An O atom (bonded to 1 In and 3 Zn at 1.91 to 2.22 Å) (the higher in coupling of 2 such) in amorphous In-Zn-O with In:Zn = 1:5 (defect-free, quenched sample 4) was studied in r2SCAN with semicore states (remark: such values missed their lab check; a learned potential made the glass), where its ¹⁷O quadrupole coupling C_Q (eQV_zz/h) equals 3.68 MHz.

An O atom (bonded to 2 Ga and 1 Zn; 2.74 Å from the defect) at an O vacancy holding one H (charge +1; as H on metal; the missing O was bonded to 2 Ga and 1 Zn; nearest metals Ga at 1.7 Å, Zn at 2.2 Å, Ga at 2.2 Å, Zn at 2.8 Å and Ga at 3.2 Å) in amorphous oxide with a metal composition of In:Ga:Zn = 2:3:1 was studied in r²SCAN (remark: such values missed their lab check; a learned potential made the glass; includes a lasting rearrangement of the glass), where its ¹⁷O quadrupole coupling C_Q (eQV_zz/h) equals 4.79 MHz and its electric-field-gradient (EFG) asymmetry η equals 0.54.

Within HSE06 on r2SCAN geometries, an O atom (bonded to 3 Ga; 3.01 Å from the defect) at an O vacancy (charge 0; the missing O was bonded to 3 Ga; nearest metals Ga at 1.7 Å, Ga at 2.2 Å, Ga at 2.2 Å, Ga at 3.4 Å and Ga at 3.5 Å) in amorphous In-Ga-O with In:Ga = 1:5 (remark: such values missed their lab check; a learned potential made the glass; includes a lasting rearrangement of the glass) is found to have a ¹⁷O quadrupole coupling C_Q (eQV_zz/h) of 4.84 MHz.

Within r2SCAN with semicore states, an O atom (bonded to 3 In at 2.04 to 2.14 Å) in amorphous In-Ga-O with In:Ga = 2:1 (defect-free, quenched sample 6) (remark: such values missed their lab check; a learned potential made the glass) is found to have a ¹⁷O quadrupole coupling C_Q (eQV_zz/h) of 5.93 MHz.

An O atom (bonded to 3 In and 1 Zn at 2.04 to 2.17 Å) (the higher in coupling of 2 such) in amorphous In-Zn-O with In:Zn = 2:1 (defect-free, quenched sample 5) was studied in LAK on r2SCAN geometries (remark: such values missed their lab check; a learned potential made the glass), where its ¹⁷O quadrupole coupling C_Q (eQV_zz/h) equals 3.31 MHz.

Within LAK on r2SCAN geometries, an O atom (bonded to 1 In and 2 Ga; 2.94 Å from the defect) at an O vacancy with two H 3.5 and 4.1 Å away (charge 0; as two H on metals; the missing O was bonded to 1 In and 2 Ga; the metals nearest to the vacant site are Ga at 2.0 Å, In at 2.0 Å, Ga at 2.3 Å, In at 3.0 Å and In at 3.5 Å) in amorphous In-Ga-O with In:Ga = 1:2 (remark: such values missed their lab check; a learned potential made the glass) is found to have a ¹⁷O quadrupole coupling C_Q (eQV_zz/h) of 5.33 MHz.

An O atom (bonded to 2 Ga and 1 Zn; 2.91 Å from the defect) at an O vacancy holding one H (charge -1; as H on metal; the missing O was bonded to 2 Ga and 2 Zn; nearest metals Ga at 1.8 Å, Zn at 2.1 Å, Zn at 2.1 Å, Ga at 2.4 Å and Ga at 3.3 Å) in amorphous Ga-Zn-O with Ga:Zn = 2:1 was studied in LAK on r2SCAN geometries (remark: such values missed their lab check; a learned potential made the glass; metals trap two of the electrons; includes a lasting rearrangement of the glass), where its ¹⁷O quadrupole coupling C_Q (eQV_zz/h) equals 5.46 MHz.

Within LAK on r2SCAN geometries, an O atom (bonded to 1 In and 3 Zn; 3.87 Å from the defect) at interstitial H (charge -1; as a hydroxyl; nearest metals Zn at 2.2 Å, In at 2.4 Å, In at 2.6 Å, Zn at 2.7 Å and Zn at 2.8 Å) in amorphous oxide with a metal composition of In:Ga:Zn = 2:1:3 (remark: such values missed their lab check; a learned potential made the glass; it may ionize in a larger cell; metals trap two of the electrons, and in HSE06 such forms are almost never as stable as charge +1; the sign means little, as η is near 1) is found to have a ¹⁷O quadrupole coupling C_Q (eQV_zz/h) of 1.55 MHz.

Within LAK on r2SCAN geometries, an O atom (bonded to 3 In at 2.09 to 2.28 Å) in amorphous In-Ga-Zn oxide (In:Ga:Zn = 1:3:6) (defect-free, quenched sample 8) (remark: such values missed their lab check; a learned potential made the glass) is found to have a ¹⁷O quadrupole coupling C_Q (eQV_zz/h) of 4.95 MHz.

An O atom (bonded to 1 In and 2 Ga; 3.76 Å from the defect) at an O vacancy holding one H (charge +1; as H on metal; the missing O was bonded to 1 In and 2 Ga; nearest metals Ga at 2.1 Å, In at 2.5 Å, Ga at 2.6 Å, Ga at 3.2 Å and Ga at 3.4 Å) in amorphous oxide with a metal composition of In:Ga:Zn = 1:4:1 was studied in LAK on r2SCAN geometries (remark: such values missed their lab check; a learned potential made the glass), where its ¹⁷O quadrupole coupling C_Q (eQV_zz/h) equals 4.87 MHz.

Within LAK on r2SCAN geometries, an O atom (bonded to 3 In and 1 Zn at 2.00 to 2.64 Å) in amorphous In-Zn-O with In:Zn = 1:1 (defect-free, quenched sample 6) (remark: such values missed their lab check; a learned potential made the glass) is found to have a ¹⁷O quadrupole coupling C_Q (eQV_zz/h) of 1.40 MHz.

Within HSE06 on r2SCAN geometries, an O atom (bonded to 1 In and 3 Zn; 3.40 Å from the defect) at an O vacancy (charge +2; the missing O was bonded to 2 In and 2 Zn; nearest metals Zn at 2.2 Å, Zn at 2.7 Å, In at 2.8 Å, In at 3.0 Å and Zn at 3.1 Å) in amorphous In-Zn-O with In:Zn = 1:2 (remark: such values missed their lab check; a learned potential made the glass) is found to have a ¹⁷O quadrupole coupling C_Q (eQV_zz/h) of -3.17 MHz.

Within LAK on r2SCAN geometries, an O atom (bonded to 2 In and 1 Ga; 2.99 Å from the defect) at an O vacancy holding one H (charge +1; as H on metal; the missing O was bonded to 3 In; nearest metals In at 2.2 Å, In at 2.5 Å, In at 2.6 Å, In at 2.8 Å and Ga at 3.0 Å) in amorphous In-Ga-O with In:Ga = 3:1 (remark: such values missed their lab check; a learned potential made the glass) is found to have a ¹⁷O quadrupole coupling C_Q (eQV_zz/h) of 4.26 MHz.

An O atom (bonded to 2 Ga and 1 Zn at 1.82 to 2.02 Å) in amorphous Ga-Zn-O with Ga:Zn = 5:1 (defect-free, quenched sample 5) was studied in LAK on r2SCAN geometries (remark: such values missed their lab check; a learned potential made the glass), where its ¹⁷O quadrupole coupling C_Q (eQV_zz/h) equals 3.46 MHz.

Within HSE06 on r2SCAN geometries, an O atom (bonded to 3 Ga; 3.08 Å from the defect) at an O vacancy (charge +2; the missing O was bonded to 3 Ga; nearest metals Ga at 1.7 Å, Ga at 2.0 Å, Ga at 2.8 Å, Ga at 3.3 Å and Ga at 3.3 Å) in Ga2O3 in the amorphous phase (remark: such values missed their lab check; a learned potential made the glass; includes a lasting rearrangement of the glass) is found to have a ¹⁷O quadrupole coupling C_Q (eQV_zz/h) of 6.34 MHz.

Within HSE06 on r2SCAN geometries, an O atom (bonded to 4 In; 3.92 Å from the defect) at an O vacancy with one H 2.8 Å away (charge -1; as H on metal; the missing O was bonded to 2 In and 1 Zn; the metals nearest to the vacant site are In at 1.8 Å, Zn at 1.9 Å, In at 2.5 Å, Zn at 2.7 Å and In at 3.6 Å) in amorphous In-Zn-O with In:Zn = 5:1 (remark: such values missed their lab check; a learned potential made the glass; it may ionize in a larger cell; metals trap two of the electrons, and in HSE06 such forms are almost never as stable as charge +1) is found to have a ¹⁷O quadrupole coupling C_Q (eQV_zz/h) of -4.51 MHz.